First-principles data

Within r2SCAN+rVV10, a free-standing (100) slab of polar orthorhombic (Pca21) ZrO$_{2}$ with 6 cation layers (polar axis c, 1×2 cell, bare, 1 Y for Zr and 1 interstitial H per 51 Å² cell, dopants in the outermost cation layer) (remark: this method missed its lab check; the doped film is only metastable; the doped film is only metastable with the dopants in the middle) is found to have a segregation energy ΔE$_{seg}$ (zero for Y at the film centre, negative = more stable) of -1.544 eV per Y.
a free-standing (100) slab of polar orthorhombic (Pca21) Hf$_{0.5}$Zr$_{0.5}$O$_{2}$ with 6 cation layers (polar axis c, Hf and Zr in alternate planes, 1×2 cell, bare, doped with 1 Y for Hf and 1 interstitial H per 51 Å² cell, dopants in the second cation layer at the face with the lower vacuum level before doping) was studied in LDA on r2SCAN+rVV10 geometries (remark: the same calculation in r2SCAN+rVV10 missed its lab check; includes a move of the H to the surface; the doped film is only metastable with the dopants in the middle), where its segregation energy ΔE$_{seg}$ (zero for Y at the film centre, negative = more stable) equals -1.117 eV per Y.